{"compound": "GaAlSb2", "space_group": "P-4m2", "system": "K on Al's site, an ordered alloy", "method": "hybrid DFT (HSE06)", "distance from the K atom to its nearest neighbour, Sb (charge 0) [Å]": 3.03, "displacement of the K atom from the lattice site (charge 0) [Å]": 1.15, "distance from the K atom to its nearest neighbour, Sb (charge -1) [Å]": 3.00, "displacement of the K atom from the lattice site (charge -1) [Å]": 1.13, "distance from the K atom to its nearest neighbour, Sb (charge -2) [Å]": 3.08, "displacement of the K atom from the lattice site (charge -2) [Å]": 1.21}